Computed values

Q: What does DFT-PBEsol give for monoclinic FePt3Pd3 (Cm)?
A: The density of states within about 0.2 eV of the Fermi level is 1.196 states/eV per atom, the spin polarisation near the Fermi level is -11.20 % and the largest spin moment on one atom is 3.170 μB.

Q: What does HISS give for trigonal CuAuInSn2 (P3m1)?
A: The density of states within about 0.2 eV of the Fermi level is 0.362 states/eV per atom.

Task: estimate the DFT-r2SCAN result for orthorhombic FeCo3Pd3 (Imm2) (at 8 gigapascals) (remark: doubtful: the cell's symmetry or starting geometry may have kept it from a lower structure).
Answer: density of states within about 0.2 eV of the Fermi level 0.654 states/eV per atom, spin polarisation near the Fermi level -61.55 % and largest spin moment on one atom 3.109 μB

Task: estimate the PBEsol+SOC result for tetragonal Pr2Fe2O3Se2 (I4/mmm).
Answer: density of states within about 0.2 eV of the Fermi level 2.133 states/eV per atom, largest spin moment on one atom 3.034 μB and largest orbital moment on one atom, in size 1.729 μB